Computed values

| Crystal | Symmetry | System | Theory | Vacuum work function [eV] |
|---|---|---|---|---|
| I$_2$Sc$_2$Te(0001) surface | R-3m, no. 166 | - | r2SCAN+D4 | 3.6 |
| MgNi$_2$Sn$_2$(011) surface | Pmmn, no. 59 | without spin polarization | r2SCAN | 3.9 |
| D0a MoNi$_3$(021) surface | - | without spin polarization | r2SCAN | 4.9 |
| HoRh3Ge7 | R-3c | (10-10) surface | r2SCAN+rVV10 | 4.5 |
| NiNb3Se6 | P6322 | (0001) surface | r2SCAN | 4.8 |
| Ge$_2$Ir$_2$Th(112) surface | P4/nmm, no. 129 | - | r2SCAN | 4.2 |
| Pb$_2$Rh$_3$S$_2$(001) surface | C2/m, no. 12 | - | r2SCAN+rVV10 | 4.8 |
| zinc blende GeSn(110) surface | - | - | r2SCAN | 4.6 |
| Sc2OsPd | Fm-3m | (111) surface | r2SCAN+rVV10 | 3.6 |
| As$_2$Ni$_2$Sm(103) surface | P4/nmm, no. 129 | without spin polarization | r2SCAN | 4.1 |
| V$_4$Zn$_5$(110) surface | I4/mmm, no. 139 | - | r2SCAN | 4.2 |
| In$_2$N$_3$Zr$_5$(01-12) surface | R-3m, no. 166 | - | r2SCAN | 3.5 |
| Mg$_3$N$_4$Tc(010) surface | Pmn2$_1$, no. 31 | - | r2SCAN | 2.4 |
| AlHfTi(21-30) surface | P6$_3$/mmc, no. 194 | - | PBEsol | 4.2 |
| GdSn(001) surface | Cmcm, no. 63 | - | r2SCAN | 3.6 |
| TiSnS2 | R-3m | (01-12) surface | r2SCAN | 4.6 |
| Sn$_2$Zr(131) surface | Fddd, no. 70 | - | r2SCAN+rVV10 | 4.2 |
| OZr$_3$(11-23) surface | R-3c, no. 167 | - | PBEsol | 3.7 |
| Th2Pd | I4/mcm | (111) surface | r2SCAN | 3.2 |
| monoclinic FeGeU(101) surface | - | - | r2SCAN | 4.0 |
| BCV$_2$(010) surface | Cmcm, no. 63 | - | PBEsol | 4.5 |
| ErNiSn4 | Cmmm | (041) surface, no spin | r2SCAN | 4.1 |
| Ir2Cu | P-3m1 | (01-11) surface | r2SCAN | 5.3 |
| beta-tungsten monoboride(150) surface | - | - | r2SCAN+rVV10 | 4.8 |